With ωB97M-V//ωB97X-D3(BJ), we obtain for HfI⁺ → I⁺ + Hf (gas phase) (remark: not checked against measurements; includes a large, rough spin-orbit shift; spin-contaminated; an atom's spin-orbit lowering may be too small) a D(0 K) of 6.82 eV.